Computed values

Compound & Symmetry & Case & Method & Result \\
\hline
cubic RbLi2Sb & Fm-3m & - & SevenNet-l3i5 (machine-learned potential) & lowest Γ-point phonon frequency excluding acoustic modes (imaginary reported as negative) 79.97 1/cm \\
trigonal SrAl2Ge2O8 & P-3 & - & PET-OMat-S (machine-learned potential) & lowest Γ-point phonon frequency excluding acoustic modes (imaginary reported as negative) 85.32 1/cm; directionally averaged lattice thermal conductivity κL at room temperature 4.105 W/(m K); κph(300 K) perpendicular to the c axis 4.464 W/(m K); lattice thermal conductivity parallel to c (300 K) 3.386 W/(m K); average κL at room temperature (isotopically pure) 4.127 W/(m K) \\
Ca2Sb2O7 & C2/m & - & r2SCAN meta-GGA & lowest Γ-point phonon frequency excluding acoustic modes (imaginary reported as negative) 84.54 1/cm; ⟨ε∞⟩ 3.113; static refractive index n(0) averaged over directions 1.764 \\
hexagonal LaNi2Ag3 & P6/mmm & - & HSE06 hybrid DFT & lowest Γ-point phonon frequency excluding acoustic modes (imaginary reported as negative) 53.97 1/cm \\
PtSnTe3S & P3m1 & +1% uniaxial strain along [11-20], other dimensions held & r2SCAN+D3(BJ) & lowest Γ-point phonon frequency excluding acoustic modes (imaginary reported as negative) 26.81 1/cm \\
Hf5Cr & Cmmm & - & PET-OMat-S (machine-learned potential) & lowest Γ-point phonon frequency excluding acoustic modes (imaginary reported as negative) -55.55 1/cm \\
rhombohedral ordered GaP0.25As0.5Sb0.25 & R3m & - & PET-OMat-S (machine-learned potential) & lowest Γ-point phonon frequency excluding acoustic modes (imaginary reported as negative) 41.20 1/cm; directionally averaged lattice thermal conductivity κL at room temperature 14.86 W/(m K); κph(300 K) perpendicular to the c axis 17.03 W/(m K); lattice thermal conductivity parallel to c (300 K) 10.51 W/(m K); average κL at room temperature (isotopically pure) 15.14 W/(m K) \\
tetragonal ordered Mo0.5W1.5Ta & P4/mmm & - & DFT (PBEsol) & lowest Γ-point phonon frequency excluding acoustic modes (imaginary reported as negative) 83.75 1/cm; phonon-limited basal-plane resistivity at room temperature 3.887 micro-ohm cm; phonon-limited resistivity along the c axis at room temperature 4.716 micro-ohm cm; dimensionless electron–phonon coupling λel-ph 0.191; electronic mean free path ℓ at room temperature 23.65 nm \\
orthorhombic Li2H4O2BrI & Pmm2 & -0.5% uniaxial deformation along [001] & DFT (PBEsol) & lowest Γ-point phonon frequency excluding acoustic modes (imaginary reported as negative) 44.12 1/cm; ⟨ε∞⟩ 3.289; static refractive index n(0) averaged over directions 1.814 \\
L10 NiFe & P4/mmm & - & EAM (force field) & lowest Γ-point phonon frequency excluding acoustic modes (imaginary reported as negative) 376.3 1/cm \\
tetragonal ordered W0.5Mo2.5Pt & P-4m2 & - & DFT (PBEsol) & lowest Γ-point phonon frequency excluding acoustic modes (imaginary reported as negative) 90.53 1/cm \\
trigonal ordered Hf0.2Ti0.8S0.8Se1.2 & P3m1 & - & r2SCAN+D3(BJ) & lowest Γ-point phonon frequency excluding acoustic modes (imaginary reported as negative) 15.36 1/cm \\